DFT results

GGA-PBEsol run on cubic Laves phase NbCo2 finished: density of states within about 0.4 eV of the Fermi level = 1.523 states/eV per atom
RPA@r2SCAN run on Rh2PtTi2Al2 (#160), superlattice with 1/1 periodicity finished: energy of formation = -0.92 eV per atom
r²SCAN run on Al2SbAs (#113), superlattice with 2/2 periodicity finished: hole mass (harmonic mean over directions) = 0.424 m_e, median energy of the optical transitions = 4.327 eV
r²SCAN run on Mg3ZnSeSTe2 (Pm), 2 + 2 superlattice finished: hole mass (harmonic mean over directions) = 0.529 m_e
DFT-LDA run on Ti2Co2SiGe (P21/m), 2 + 2 superlattice finished: density of states within about 0.4 eV of the Fermi level = 0.776 states/eV per atom
DFT-LDA run on SiGeS4 (#164), superlattice with 1/1 periodicity finished: mean electron mass = 0.40 electron masses
HSE run on Ba2BiSbO6 (#12), superlattice with 1/1 periodicity finished: energy of formation = -2.10 eV per atom
GGA-PBEsol run on InCu (P63/mmc) finished: volume = 18.2 Å³ per atom
AM05 run on Hf2Ge (#140) finished: energy of formation = -0.73 eV per atom
LAK run on ZrTa3Sn2 (#42) finished: calculated band gap = 0.00 eV
GGA-PBEsol run on KNaCu2Se2 (P-3m1) finished: energy of formation = -0.63 eV per atom
BEEF-vdW run on Na2RhSbSe4 (#10), superlattice with 1/1 periodicity finished: energy of formation = -0.59 eV per atom